Computed values

PBEsol predicts that YNiMn (Pmma) has a bulk modulus of 117 GPa.